Computed values

Calculations on Zn-doped monoclinic Hf<sub>0.5</sub>Zr<sub>0.5</sub>O<sub>2</sub> (P21/c) with Zn on 3.12% of cation sites and charge-compensating vacancies on 1.56% of O sites (lattice-matched to the polar phase's (111) plane under -2% biaxial strain, own minimum-energy orientation, cation disorder from a single Zr<sub>16</sub>Hf<sub>15</sub>ZnO<sub>63</sub> SQS) with r2SCAN+rVV10 (remark: the monoclinic phase is strongly distorted) yield a cell volume normalized per cation site of 34.39 Å^3 and a half the trace of the in-plane stress tensor (tensile positive) of -2.1 GPa.

With PBE0-D3(BJ)/SMD//B3LYP-D4, we obtain for F⁻-mediated splitting of SiHF<sub>2</sub>-GeH<sub>3</sub> (SiGe model cluster) at its Si–Ge bond under aqueous conditions (3 extra explicit H2O, [etchant] = 1 M, associative alternative to the lowest pathway found) (remark: this method missed its lab check; rough, as a constrained structure stands in for a saddle; ωB97M-V's barriers for Ge and SiGe are far above those from measured etch rates) an overall free-energy barrier ΔG‡ (25 °C, largest climb from the reactants or any earlier minimum) of 48.7 kJ mol⁻¹.

Calculations on the gas-phase reaction ZrCp2(OiPr)2 → ZrCp2(OH)(OiPr) + propene with transition-state theory on r2SCAN-D4//PBE0-D3(BJ) (remark: not checked against measurements) yield a log10[k∞(200 °C)/s⁻¹] of -13.4, a log10[k∞(300 °C)/s⁻¹] of -8.6 and a log10[k∞(400 °C)/s⁻¹] of -5.2.

With ωB97M-V/SMD//B3LYP-D4, we obtain for the aqueous cleavage of the Y-O bond of Y(OH)2(H2O)-OSi(OH)3 (a cluster model of a silicate of Y) by OH⁻ (3 further explicit waters, etchant at 1 mol/L, hydrolysis) (remark: this method missed its lab check; includes the metal's uptake of water; the metal may hold too few waters; forms with a further bridge, which can be much lower, were left out) an electronic energy ΔE of the prereaction complex referenced to the free reactants of -143.3 kJ mol⁻¹, a ΔE‡ for Y–O cleavage relative to separated reactants of -106.7 kJ mol⁻¹ and an electronic energy change from the isolated reactants to the product complex of -109.1 kJ mol⁻¹.

Calculations on an O atom (of a hydroxyl; neighbours Ga at 2.12 Å (which has 5 O), In at 2.23 Å (6 O), In at 2.27 Å (5 O); H at 0.964 Å; 0.96 Å from the defect) at interstitial H (charge +1; as a hydroxyl; nearest metals In at 2.6 Å, Ga at 2.6 Å, In at 3.0 Å, Ga at 3.0 Å and Zn at 3.5 Å) in amorphous InGaZnO4 of low density (5.53 g/cm³) with r2SCAN ΔSCF (remark: a learned potential made the glass; includes a lasting rearrangement of the glass; without the cell's charged background, about 0.2 eV higher per unit of positive charge) yield a XPS chemical shift ΔE<sub>b</sub> of the O 1s level relative to its mean in the defect-free film of 1.53 eV.

With ωB97M-V//ωB97X-D3(BJ), we obtain for the gas-phase dissociation Ir(OMe) → Ir + OCH3 (remark: not checked against measurements) a BDE(0 K) of 2.79 eV.

With r2SCAN+rVV10, we obtain for Ti_3/F-TiN(111) (full F layer on the next N sites) (putative global minimum, including any reaction with the surface) (remark: this method missed its lab check; it reacts with the surface, and a lower structure may well be missing; an idealized termination) a binding energy per atom relative to isolated adatoms (positive = bound) of 1.28 eV, an energy per metal atom referenced to the bulk phase of the metal of 1.07 eV and a per-atom atomisation energy of the adsorbed cluster into gas-phase atoms, leaving the clean slab of 3.80 eV.

Calculations on tetragonal Hf<sub>0.5</sub>Zr<sub>0.5</sub>O<sub>2</sub> in P42/nmc with Al at 6.25% and Ge at 3.12% of the cation sites and O vacancies at 1.56% of the O sites for charge neutrality (zero stress, one Zr<sub>15</sub>Hf<sub>14</sub>Al<sub>2</sub>GeO<sub>63</sub> special quasirandom structure (SQS)) with r2SCAN+rVV10 (remark: the tetragonal cell is distorted, and is tetragonal only on average) yield a cell volume normalized per cation site of 33.14 Å^3.

With DFT-HSE06, we obtain for substitutional P on the Se sublattice next to an adjacent V_Se in the same Se sublayer of unsupported monolayer 2H-WSe<sub>2</sub> (remark: such sites, shapes and spins missed their lab check) a M<sub>tot</sub> (spin only, q = -1) of 0.0 μ_B, a nearest-neighbour P–W distance in charge state -1 of 2.42 angstrom and a Bader charge of P for the defect in charge state -1 of -0.64 e.

Calculations on the [001] step on the (110) surface of Mo [Im-3m] (one atomic layer in height, derived from (310) without reconstruction, steps separated by terraces of width 4.4 Å) with RPBE on rescaled PBEsol geometries (remark: such dipoles came out smaller than the few measured ones) yield a dipole moment per step-edge period μ<sub>step</sub> (positive for a work function decrease) of 0.289 D.

With rev-vdW-DF2, we obtain for the F-transfer step from adsorbed CF<sub>3</sub> to the Co(0001) surface, CF<sub>3</sub>* → CF<sub>2</sub>* + F* (remark: not checked against measurements) an energy change of the surface reaction, each species adsorbed on its own of -0.65 eV.

With r2SCAN+rVV10, we obtain for the reaction [C5H7O2]* + HfCp(OMe)3 → OMe* + [C5H7O2]Hf(C5H5)(OMe)2 (HfCp(OMe)3 = (cyclopentadienyl)trimethoxohafnium) at a full inhibitor layer of acetylacetone (enol) (bound by Hacac + NH2* → C5H7O2* + NH3; 3.4 per nm²), less one molecule per cell, on amorphous Si3N4 with 4.3 NH2 and 4.3 NH per nm² (1.16 nm² cell) (remark: not checked against measurements; an unconfirmed saddle; its edge-sharing tetrahedra may be unusually reactive; one patch of a glass that a learned potential made; the slab has a lower form) an E<sub>TS</sub> − E(separated reactants) of 1.84 eV and an activation energy E<sub>a</sub> referenced to the adsorbed state of 2.70 eV.